Calculated properties

When the etch step (*O)2Si(CH3)2 + HCl(g) → (*O)2SiCl(CH3) + CH4(g) (HCl replacing CH3) on a-SiO2 with Si-CH3 species at an areal density of 4.1 nm⁻² (central Si with r(Si–O) = 1.64, 1.65 Å and r(Si–C) = 1.84, 1.85 Å before reaction, scissile bond 1.84 Å, A_cell = 1.45 nm²) is calculated with r2SCAN+rVV10 (remark: may include the release of crowding strain; one patch of a glass that a learned potential made; one site of one small amorphous model), the new Si-Cl bond length in the product is 2.06 Å.
When the etch step (*Si)3SiH + HCl(g) → (*Si)2SiHCl + *SiH (HCl breaking the Si-Si back bond) on Si(111), with one H on each top Si atom (1.15 nm² cell) is calculated with r2SCAN+rVV10, the new Si–Cl bond length in the product is 2.09 Å and the new Si–H bond length in the product is 1.49 Å.